Computed values

We ran r²SCAN+rVV10 on NbTa2Se6H3 in #8 and found that its hole mass (harmonic mean over directions) is 0.889 m_e.
When a (11-20)-oriented surface of Al2GdSi2 in #164 (4.2-Å-thick slab) is calculated with r²SCAN (remark: doubtful: it includes the strain energy of another functional's geometry), the surface energy is 1.14 J/m².
We ran r²SCAN on Fe4Ta4Ti7Hf in #12 and found that its formation energy is -0.02 eV per atom.
We ran r²SCAN on PbSnSSe in Cm and found that its volume is 27.8 Å³ per atom.
We ran DFT-LDA on a sheet of Sn2NbS6 and found that its density of states within about 0.4 eV of the Fermi level is 0.289 states/eV per atom.
We ran r²SCAN on a Mn substitutional on Fe in IrFeO4 in #109 (1 in every 4 substituted) and found that its spin polarisation near the Fermi level is 10.25 % and its largest spin moment on one atom is 3.780 μB.
We ran GGA-PBEsol on a (001)-oriented surface of Pb2HgBr4 in #12 (14.4-Å-thick slab) and found that its calculated band gap is 2.03 eV.
When a Sn substitutional on In (site 2 of 2) in In4AgAu15 in #123 (1 in every 8 substituted) is calculated with GGA-PBEsol, the substitution energy is 0.37 eV.
We ran HSE on a (11-20)-oriented surface of RhCoF6 in #148 (5.0-Å-thick slab) (remark: doubtful: it includes the strain energy of another functional's geometry) and found that its surface energy is 0.50 J/m².
When Au substituting for Co in FeCo2Ga in Fm-3m (1 in 16) is calculated with r²SCAN, the substitution energy is 0.72 eV.
We ran GGA-PBEsol on ZnSrO2 in #166 and found that its elastic constant C13 is 54.22 GPa, its elastic constant C33 is 193.0 GPa, its elastic constant C44 is 1.34 GPa and its Poisson's ratio (Hill average) is 0.420.
When Pb4O2SBr2 in #12 is calculated with HSE, the calculated smallest direct gap is 2.439 eV and the hole mass (harmonic mean over directions) is 1.092 m_e.
We ran HSE on a Ni substitutional on Fe in AlFeGe in #131 (1 in every 8 substituted) and found that its density of states within about 0.4 eV of the Fermi level is 0.341 states/eV per atom.
We ran GGA-PBEsol on Au substituting for Ag in LaRhAgGa2 in Cmme (1 in 6) and found that its density of states within about 0.4 eV of the Fermi level is 0.543 states/eV per atom.
When a Sn substitutional on Ge in Ti2Ge in #139 (1 in every 10 substituted) is calculated with HSE, the substitution energy is 1.14 eV.
We ran DFT-LDA on a Sb substitutional on Te (next to 4 Hg) in ordered Cd0.2Hg0.8Te in #82 (1 in every 15 substituted) and found that its substitution energy is 0.83 eV.
When InZnCo2Ir2Hf2 in #115 is calculated with PET-OMat-S (machine-learned potential), the volume is 15.6 Å³ per atom.
When Rb3Te2Se in #143 is calculated with SevenNet-0+D3(BJ) (machine-learned potential) (remark: doubtful: it relaxed to a cell whose proportions differ from the given one's by over 8%), the shear modulus (Hill average) is 9.73 GPa, the Young's modulus (Hill average) is 25.08 GPa, the highest zone-centre vibration of the computed cell is 135.0 cm⁻¹, the energy of mixing from RbSe and RbTe in the P-62m structure is -3.212 meV/atom, the Poisson's ratio (Hill average) is 0.289 and the longitudinal speed of sound in a polycrystal is 2.889 km/s.
We ran GGA-PBEsol on the neutral Hf vacancy (17-fold site) in Ga5Cu6Hf3 in #12 (28 atoms/cell) and found that its density of states within about 0.4 eV of the Fermi level is 0.450 states/eV per atom.
We ran r²SCAN on KB2SbO6 in #148 and found that its lattice constant a is 4.886 Å and its lattice constant c is 18.23 Å.
We ran r²SCAN+D3(BJ) on neutral antisite Na on the Sn sublattice in SnCdNa2O4 in #10 (32-atom supercell, elemental reference states) and found that its formation energy is 5.42 eV.
We ran GGA-PBEsol on AuSr2 in #58 and found that its elastic Debye temperature is 135.2 K.
We ran r²SCAN on a Ce substitutional on Ti in C15 Co2Ti in #227 (1 in every 8 substituted) and found that its lattice constant a is 6.646 Å, its mean distance from the doped site to its 16 nearest neighbours is 2.877 Å and its change in volume per atom is 3.123 %.
When PbSn4In3Co4 in #38 is calculated with optB88-vdW (remark: doubtful: it includes the strain energy of another functional's geometry), the formation energy is 0.03 eV per atom.